## orthorhombic SnIn (Pmmn, no. 59)
PBEsol results
remark: doubtful
avg. Fermi velocity vF: 9.545 10⁵ m/s

## AgAuSn2 (P4/mmm), on the lattice of AgInSn2
HSE06 results
remark: doubtful
avg. Fermi velocity vF: 8.978 10⁵ m/s

## tetragonal AgPtIn2 (P4/mmm, no. 123)
HISS results
remark: doubtful
avg. Fermi velocity vF: 11.27 10⁵ m/s

## hexagonal AgZnSr (P-6m2, no. 187), cell parameters taken from SrAuAg
LDA results
remark: doubtful
avg. Fermi velocity vF: 5.712 10⁵ m/s

## tetragonal SnAg2Ca (P4/mmm, no. 123)
PBEsol results
remark: doubtful
avg. Fermi velocity vF: 8.483 10⁵ m/s

## tetragonal Au2MoMg (P4/mmm, no. 123)
HSE06 results
avg. Fermi velocity vF: 8.306 10⁵ m/s

## orthorhombic titanium trialuminide (TiAl3) (Pmmm, no. 47)
r2SCAN results
remark: doubtful
avg. Fermi velocity vF: 4.173 10⁵ m/s

## tetragonal In2AuAg (P4/mmm, no. 123), under 10 GPa pressure
r2SCAN results
remark: doubtful
avg. Fermi velocity vF: 10.79 10⁵ m/s